Computed values

- In2O3 (amorphous), O atom (bonded to 3 In at 2.08 to 2.19 Å), defect-free, quenched sample 2: r²SCAN (remark: such values missed their lab check; a learned potential made the glass) quadrupole coupling C_Q of ¹⁷O 5.98 MHz, field-gradient asymmetry η 0.43
- a-InGaZnO4 (cooling rate 3 K/ps), O atom (bonded to 2 Ga and 2 Zn at 1.90 to 2.18 Å), defect-free, quenched sample 3: LAK on r²SCAN geometries (remark: such values missed their lab check; a learned potential made the glass) quadrupole coupling C_Q of ¹⁷O 3.76 MHz
- amorphous In-Ga-Zn-O (In:Ga:Zn = 5:1:3), O atom (bonded to 2 In and 2 Zn; 3.83 Å from the defect) at interstitial H (charge +1; as a hydroxyl; nearest metals Zn at 2.3 Å, In at 2.6 Å, In at 2.7 Å, In at 2.8 Å and In at 2.9 Å): HSE06 on r²SCAN geometries (remark: such values missed their lab check; a learned potential made the glass) quadrupole coupling C_Q of ¹⁷O 3.06 MHz
- amorphous In-Ga oxide (In:Ga = 1:2), O atom (bonded to 1 In and 2 Ga at 1.82 to 2.04 Å), defect-free, quenched sample 2: r²SCAN with semicore states (remark: such values missed their lab check; a learned potential made the glass) quadrupole coupling C_Q of ¹⁷O 5.46 MHz
- amorphous In-Ga-Zn-O (In:Ga:Zn = 3:1:1), O atom (bonded to 3 In; to 4 In without the defect; 3.44 Å from the defect) at interstitial H (charge +1; as a hydroxyl; nearest metals Ga at 2.5 Å, Zn at 2.6 Å, In at 2.7 Å, In at 2.9 Å and In at 3.1 Å): LAK on r²SCAN geometries (remark: such values missed their lab check; a learned potential made the glass) quadrupole coupling C_Q of ¹⁷O 3.07 MHz
- amorphous In-Ga-Zn oxide (In:Ga:Zn = 1:3:2), O atom (bonded to 2 Ga and 1 Zn; 3.51 Å from the defect) at interstitial H (charge -1; as a hydroxyl; nearest metals Ga at 2.4 Å, In at 2.7 Å, In at 2.8 Å, Ga at 3.1 Å and Zn at 3.4 Å): r²SCAN (remark: such values missed their lab check; a learned potential made the glass; metals trap two of the electrons, and in HSE06 such forms are almost never as stable as charge +1) quadrupole coupling C_Q of ¹⁷O 5.81 MHz, field-gradient asymmetry η 0.64
- a-In-Zn-O (cation ratio In:Zn = 1:3), O atom (bonded to 1 In and 3 Zn at 1.94 to 2.40 Å), defect-free, quenched sample 2: LAK on r²SCAN geometries (remark: such values missed their lab check; a learned potential made the glass; the sign means little, as η is near 1) quadrupole coupling C_Q of ¹⁷O -1.22 MHz
- a-In-Zn-O (cation ratio In:Zn = 1:1), O atom (bonded to 3 In and 1 Zn; 3.27 Å from the defect) at interstitial H (charge -1; as H on metal; nearest metals Zn at 1.7 Å, In at 1.8 Å, Zn at 2.7 Å, Zn at 2.8 Å and Zn at 2.8 Å): HSE06 on r²SCAN geometries (remark: such values missed their lab check; a learned potential made the glass; usually not the lowest form at this charge) quadrupole coupling C_Q of ¹⁷O -2.72 MHz
- amorphous In-Ga-Zn-O (In:Ga:Zn = 2:2:1), O atom (bonded to 1 In, 1 Ga and 1 Zn at 1.85 to 2.01 Å), defect-free, quenched sample 7: r²SCAN with semicore states (remark: such values missed their lab check; a learned potential made the glass) quadrupole coupling C_Q of ¹⁷O 4.94 MHz
- amorphous In-Zn oxide (In:Zn = 5:1), O atom (bonded to 3 In; 2.86 Å from the defect) at an O vacancy (charge 0; the missing O was bonded to 1 In and 2 Zn; nearest metals In at 1.7 Å, Zn at 1.7 Å, Zn at 2.6 Å, In at 3.5 Å and In at 3.6 Å): r²SCAN (remark: such values missed their lab check; a learned potential made the glass) quadrupole coupling C_Q of ¹⁷O 5.14 MHz, field-gradient asymmetry η 0.32
- a-In-Zn-O (cation ratio In:Zn = 1:2), O atom (bonded to 3 In and 1 Zn; 3.25 Å from the defect) at an O vacancy (charge 0; the missing O was bonded to 3 In and 1 Zn; nearest metals In at 1.2 Å, Zn at 2.1 Å, In at 2.3 Å, In at 3.1 Å and In at 3.2 Å): LAK on r²SCAN geometries (remark: such values missed their lab check; a learned potential made the glass; the structure isn't a minimum in HSE06) quadrupole coupling C_Q of ¹⁷O -2.18 MHz
- amorphous In-Ga-Zn-O (In:Ga:Zn = 1:3:6), O atom (bonded to 1 In and 2 Zn; to 2 In and 2 Zn without the defect; 3.92 Å from the defect) at interstitial H (charge -1; as a hydroxyl; nearest metals Zn at 2.4 Å, Zn at 2.7 Å, In at 2.7 Å, In at 2.7 Å and In at 2.8 Å): LAK on r²SCAN geometries (remark: such values missed their lab check; a learned potential made the glass; metals trap two of the electrons, and in HSE06 such forms are almost never as stable as charge +1; includes a lasting rearrangement of the glass) quadrupole coupling C_Q of ¹⁷O 3.91 MHz
- amorphous In-Ga-Zn-O (In:Ga:Zn = 5:1:6), O atom (bonded to 2 In, 1 Ga and 1 Zn; 3.99 Å from the defect) at interstitial H (charge -1; as H on metal; nearest metals In at 2.1 Å, In at 2.2 Å, In at 2.2 Å, In at 2.9 Å and Zn at 2.9 Å): LAK on r²SCAN geometries (remark: such values missed their lab check; a learned potential made the glass; usually not the lowest form at this charge) quadrupole coupling C_Q of ¹⁷O -2.22 MHz
- amorphous In-Ga-Zn-O (In:Ga:Zn = 4:1:1), O atom (bonded to 3 In and 1 Ga; 3.37 Å from the defect) at interstitial H (charge -1; as a hydroxyl; nearest metals In at 2.4 Å, Zn at 2.6 Å, In at 2.8 Å, In at 2.8 Å and In at 3.1 Å): r²SCAN (remark: such values missed their lab check; a learned potential made the glass; metals trap two of the electrons, and in HSE06 such forms are almost never as stable as charge +1; includes a lasting rearrangement of the glass) quadrupole coupling C_Q of ¹⁷O 1.82 MHz, field-gradient asymmetry η 0.60
- amorphous In-Ga-Zn-O (In:Ga:Zn = 1:1:2), O atom (bonded to 1 In, 2 Ga and 1 Zn at 1.86 to 2.39 Å), defect-free, quenched sample 1: HSE06 on r²SCAN geometries (remark: such values missed their lab check; a learned potential made the glass) quadrupole coupling C_Q of ¹⁷O -2.88 MHz
- amorphous In-Ga-Zn oxide (In:Ga:Zn = 2:1:1), O atom (bonded to 2 Ga and 2 Zn; to 1 Ga and 3 Zn without the defect; 2.69 Å from the defect) at an O vacancy holding two H (charge 0; as two H on metals; the missing O was bonded to 2 Ga and 1 Zn; nearest metals Ga at 1.9 Å, Zn at 1.9 Å, Ga at 2.2 Å, Ga at 2.8 Å and In at 3.6 Å): r²SCAN (remark: such values missed their lab check; a learned potential made the glass; includes a lasting rearrangement of the glass; the sign means little, as η is near 1) quadrupole coupling C_Q of ¹⁷O -2.28 MHz, field-gradient asymmetry η 0.90
- a-In-Ga-O (cation ratio In:Ga = 1:1), O atom (bonded to 2 In and 2 Ga; 3.34 Å from the defect) at an O vacancy (charge 0; the missing O was bonded to 3 In and 1 Ga; nearest metals Ga at 1.8 Å, In at 1.8 Å, In at 2.2 Å, In at 2.5 Å and Ga at 3.3 Å): r²SCAN (remark: such values missed their lab check; a learned potential made the glass) quadrupole coupling C_Q of ¹⁷O 2.83 MHz, field-gradient asymmetry η 0.36
- a-Ga-Zn-O (cation ratio Ga:Zn = 5:1), O atom (bonded to 2 Ga and 1 Zn; 3.69 Å from the defect) at interstitial H (charge +1; as a hydroxyl; nearest metals Ga at 2.5 Å, Ga at 2.5 Å, Zn at 2.6 Å, Zn at 2.9 Å and Ga at 3.1 Å): r²SCAN (remark: such values missed their lab check; a learned potential made the glass) quadrupole coupling C_Q of ¹⁷O 5.66 MHz, field-gradient asymmetry η 0.57
- amorphous In-Ga-Zn oxide (In:Ga:Zn = 2:1:3), O atom (bonded to 1 In and 3 Zn; 3.24 Å from the defect) at interstitial H (charge -1; as H on metal; nearest metals In at 1.8 Å, In at 2.5 Å, In at 2.9 Å, In at 3.2 Å and Zn at 3.3 Å): HSE06 on r²SCAN geometries (remark: such values missed their lab check; a learned potential made the glass; usually not the lowest form at this charge) quadrupole coupling C_Q of ¹⁷O -2.31 MHz
- a-Ga-Zn-O (cation ratio Ga:Zn = 1:5), O atom (bonded to 4 Zn at 1.91 to 2.10 Å), defect-free, quenched sample 1: LAK on r²SCAN geometries (remark: such values missed their lab check; a learned potential made the glass) quadrupole coupling C_Q of ¹⁷O 2.68 MHz
- amorphous In-Ga-Zn oxide (In:Ga:Zn = 1:2:1), O atom (bonded to 3 Ga and 1 Zn at 1.84 to 2.31 Å), defect-free, quenched sample 1: r²SCAN (remark: such values missed their lab check; a learned potential made the glass) quadrupole coupling C_Q of ¹⁷O -3.34 MHz, field-gradient asymmetry η 0.81
- a-In-Ga-O (cation ratio In:Ga = 3:1), O atom (bonded to 3 In at 2.02 to 2.11 Å), defect-free, quenched sample 2: r²SCAN with semicore states (remark: such values missed their lab check; a learned potential made the glass) quadrupole coupling C_Q of ¹⁷O 4.96 MHz
- amorphous In-Ga-Zn-O (In:Ga:Zn = 2:3:1), O atom (bonded to 2 In, 1 Ga and 1 Zn; 3.43 Å from the defect) at an O vacancy holding one H (charge -1; as H on metal; the missing O was bonded to 2 In and 1 Ga; nearest metals Ga at 1.8 Å, In at 2.2 Å, In at 2.2 Å, Ga at 3.4 Å and In at 3.5 Å): LAK on r²SCAN geometries (remark: such values missed their lab check; a learned potential made the glass; it may ionize in a larger cell; metals trap two of the electrons, and in HSE06 such forms are almost never as stable as charge +1; includes a lasting rearrangement of the glass) quadrupole coupling C_Q of ¹⁷O 2.55 MHz
- amorphous In-Ga-Zn-O (In:Ga:Zn = 4:2:3), O atom (bonded to 1 In and 2 Zn at 1.90 to 1.98 Å), defect-free, quenched sample 2: LAK on r²SCAN geometries (remark: such values missed their lab check; a learned potential made the glass) quadrupole coupling C_Q of ¹⁷O 4.44 MHz